formula  space group  system  functional  result
AlGeO<sub>3</sub>  No. 162  -  r2SCAN+rVV10  theoretical Kane energy of the transition across the least direct gap 3.67 eV
Cs<sub>2</sub>As<sub>3</sub>  No. 69  -  r2SCAN+rVV10  theoretical Kane energy of the transition across the least direct gap 0.07 eV; theoretical height of the onset of absorption above the band gap 0.33 eV
Ra<sub>2</sub>ZrSe<sub>4</sub>  No. 139  gap: HSE06, wavelength: 589, thickness: 500  r2SCAN+rVV10  theoretical Kane energy of the transition across the least direct gap 0.00 eV
K<sub>2</sub>AuSb  No. 63  -  r2SCAN+rVV10  theoretical Kane energy of the transition across the least direct gap 0.38 eV; theoretical height of the onset of absorption above the band gap 0.42 eV
Na2ZnTe2  Ibam  -  r2SCAN+rVV10  theoretical Kane energy of the transition across the least direct gap 0.00 eV
SnTa<sub>2</sub>O<sub>6</sub>  No. 15  gap: G0W0, wavelength: 589, thickness: 500  r2SCAN+rVV10  theoretical Kane energy of the transition across the least direct gap 0.00 eV
Cd<sub>3</sub>Zn<sub>2</sub>(PO<sub>4</sub>)<sub>2</sub>  No. 14  -  r2SCAN+rVV10  theoretical Kane energy of the transition across the least direct gap 0.22 eV
delafossite silver indium oxide  No. 166  -  r2SCAN+rVV10  theoretical Kane energy of the transition across the least direct gap 0.00 eV
Na<sub>2</sub>ZnS<sub>2</sub>  No. 72  -  r2SCAN+rVV10  theoretical Kane energy of the transition across the least direct gap 5.72 eV
β-magnesium arsenide  No. 164  -  DFT-r2SCAN  theoretical Kane energy of the transition across the least direct gap 4.76 eV
RbBa2SbS5  I4/mcm  -  DFT-r2SCAN  theoretical Kane energy of the transition across the least direct gap 0.00 eV
Al<sub>3</sub>AsS<sub>3</sub>  No. 25  gap: HSE06, wavelength: 589, thickness: 500  DFT-r2SCAN  theoretical Kane energy of the transition across the least direct gap 0.09 eV